Calculations on the band of the Si-Cl stretch of Cl bonded to Si (one mode per cell) at the reacting site after the step SiH3Cl(g) → SiH2Cl* + H* (at the two atoms of one dimer (bare Si and bare Si)) on bare silicon (001) surface with a 2×1 reconstruction (2.4 nm² cell) with r2SCAN+rVV10 (remark: not checked against measurements; the product may have lower forms) yield an infrared intensity (per cell, field normal to the surface) of 5.9 km/mol. Calculations on [Cu(C4H4O4)(H2O)]- (solvent: water) (distorted T-shaped, singlet, ligand bound by 2 carboxyl O; ligand, in any protonation state: succinate) with ωB97M-V/SMD//B3LYP-D4 with no outer waters yield a lowest Wiberg bond order from Cu to the ligand's carboxyl O of 0.08, a highest Wiberg bond order from Cu to the ligand's carboxyl O of 0.21 and a Wiberg bond order from Cu to water of 0.16.